{"compound": "K2Te2", "space_group": "Pbam", "method": "r2SCAN+rVV10", "total magnetic moment per atom [Bohr magnetons per atom]": 0.00}